Calculated properties

## C2/m β-Ga2O3 with 2.5% Mo substitution on the Ga sublattice (9.5×10²⁰ dopants/cm³), periodic array of neutral dopants, site beside 6 O, at the undoped r2SCAN lattice, no spin-orbit coupling
DFT (r2SCAN) results
remark: not checked against measurements
computed mean energy of the lowest majority-spin impurity band in the gap (above the valence band edge): 2.30 eV
computed bottom of the lowest majority-spin impurity band in the gap (above the valence band edge): 2.28 eV
computed top of the lowest majority-spin impurity band in the gap (above the valence band edge): 2.30 eV
degree of filling of the lowest majority-spin impurity band in the forbidden gap: 100 %
share on Mo of the lowest majority-spin impurity band in the gap: 82 %
share on Mo's neighbors of the lowest majority-spin impurity band in the gap: 9 %